{"compound": "PbSbS2Br", "space_group": "C2/m", "method": "DFT (PBEsol)", "V/N [Å³/atom]": 27.6}
{"compound": "MnPtSb", "space_group": "F-43m", "system": "Pb substituting for Sb, 1 in 8", "method": "DFT (PBEsol)", "remark": "doubtful: it includes the strain energy of another functional's geometry", "substitution energy [eV]": 0.84}
{"compound": "orthorhombic Ti3NbO8", "space_group": "Cmmm, no. 65", "system": "neutral Ti vacancy defect (site 1 of 2), 24-atom cell", "method": "DFT (LDA)", "N(E) within ~0.4 eV of EF [states/eV per atom]": 0.477}
{"compound": "Li4OI2", "system": "neutral Li vacancy defect (9-fold site) in a sheet, 28-atom cell", "method": "DFT (LDA)", "remark": "doubtful", "vacuum work function [eV]": 6.31}